{"formula": "α-cristobalite SiO2(101) with 4.9 F per nm²", "case": "etch step (*O)SiF3 + CF2(g) → SiF3-CF2-*O (CF2 inserting into the Si-O back bond; once the site has reacted with 2 HF), 1.63 nm² cell", "xc": "r²SCAN+rVV10", "zero-point energy term ΔZPE in the reaction barrier from the adsorbed state [eV]": 0.03, "zero-point energy difference, transition state minus isolated reactants [eV]": 0.08, "change in zero-point energy upon adsorption, before reaction [eV]": 0.05, "ZPE correction to ΔE_rxn (product relative to separated reactants) [eV]": 0.11}
{"formula": "chlorine-passivated Si(100)-2×1 surface with one chlorine atom on each dimer atom", "case": "etch step (*Si)2(*SiCl)Si• + NF3(g) → (*Si)2(*SiCl)SiF + NF2(g) (the dangling bond taking F from NF3), 1.18 nm² slab model", "xc": "r²SCAN+rVV10", "zero-point energy term ΔZPE in the reaction barrier from the adsorbed state [eV]": -0.03, "zero-point energy difference, transition state minus isolated reactants [eV]": -0.02, "change in zero-point energy upon adsorption, before reaction [eV]": 0.01, "ZPE(separated products) − ZPE(separated reactants) [eV]": -0.03}